r²SCAN+rVV10 run on (0001) slab in vacuum with 6 cation layers cleaved from bulk wurtzite ZnO (space group P6_3mc), 4 H⁺ on the negative surface balanced by as many OH⁻ on the positive surface, adsorbed in a 36 Å² (2×2) cell (remark: not checked against measurements; without spin, though a triplet is lower in r2SCAN+rVV10) finished: mean bond length of O bound to 4 cations (at the polarization's positive face) = 2.04 Å, mean Bader charge of O bound to 4 cations (at the polarization's positive face) = -1.13 e, mean bond length of OH bound to 3 cations (at the polarization's positive face) = 2.15 Å, mean Bader charge of OH bound to 3 cations (at the polarization's positive face) = -0.65 e